Q: What does DFT (PBEsol) give for an osmium substitutional on iron in RuFeIr6 (P4/mmm) (sublattice concentration 1/4)?
A: The energy of substitution is 0.10 eV.

Task: estimate the DFT (r2SCAN) result for potassium trichloronickelate(II) (C2/m).
Answer: magnetization M 0.40 μB per atom

Q: What does WC give for the (110) surface of La2PtAs (Cmcm) (8.1 Å film)?
A: The workfunction is 1.76 eV.

Task: estimate the r2SCAN+rVV10 result for neutral antisite magnesium on the zirconium sublattice (next to 1 Mg, 12 Ni and 3 Zr) in MgZr3Ni8 (Cm) (supercell of 36 atoms).
Answer: DOS near E_F (about ±0.4 eV) 0.760 states/eV per atom

Task: estimate the DFT (PBEsol) result for a film, in (010) orientation, of Sr5Si4 (thickness ~7 Å, Ba replacing the outermost Sr atoms).
Answer: DOS near E_F (about ±0.2 eV) 0.756 states/eV per atom

Task: estimate the r2SCAN+SOC result for Nb4Ru (C2/m).
Answer: DOS near E_F (about ±0.2 eV) 0.710 states/eV per atom

Q: What does SevenNet-l3i5 (machine-learned potential) give for a neutral Ag vacancy (11-fold site) in SrMgAg5 (I-4m2) (28-atom cell, from the pure elements)?
A: The formation energy E_f is 0.54 eV.

Task: estimate the HSE12 result for the YIr2B2 (010) surface (Fddd) (film 6.9 angstroms in thickness).
Answer: DOS near E_F (about ±0.2 eV) 0.339 states/eV per atom

Q: What does hybrid DFT (HSE06) give for Ga3N2P (R3)?
A: The calculated widest band gap in the vicinity of the Fermi level is 1.148 eV and the calculated HOMO-LUMO gap is 1.148 eV.

Task: estimate the DFT-LDA result for a niobium substitutional on tantalum (next to 8 Ta) in Ta7Mo (C2/m) (sublattice concentration 1/28).
Answer: DOS near E_F (about ±0.4 eV) 1.191 states/eV per atom

Task: estimate the DFT-LDA result for a lanthanum substitutional on tungsten in WAl5 (P6_322) (with 25% lanthanum).
Answer: DOS near E_F (about ±0.4 eV) 0.316 states/eV per atom

Q: What does r2SCAN+D3(BJ) give for Hf2SeS3 (Pm)?
A: The hole effective mass m_h* harmonically averaged over directions is 0.363 m0, the Hill shear modulus is 22.34 GPa, the VRH-averaged elastic modulus E is 55.66 GPa, the formation energy referenced to the R-3m phases of HfS2 and HfSe2 is 1.819 meV atom⁻¹ and the Hill-averaged Poisson ratio is 0.246.